Simulation summary

[r²SCAN] monoclinic ordered Sn₀.₁₈₇₅Si₀.₁₂₅Ge₀.₆₈₇₅ in Pm: mean distance from Sn to its 4 nearest neighbours = 2.618 Å, mean distance from Si to its 4 nearest neighbours = 2.497 Å
[PBE] Pt in Fm-3m, (110) surface, 4.2 Å film: mean distance to the nearest neighbour = 2.667 Å, distance between the film's outermost nuclei = 2.621 Å, shortest distance between two atoms = 2.621 Å
[optB88-vdW] monoclinic GeNi₂Pd₄Sn₂ in Pm (remark: doubtful: the cell and its end members may not have kept one structure): energy of mixing from Pd4Ni2Ge3 and Pd4Ni2Sn3 in the Amm2 structure = 14.72 meV/atom
[SevenNet-0 (machine-learned potential)] cubic BaO₆SrZr₂ in Fm-3m: volume = 15.1 Å³/atom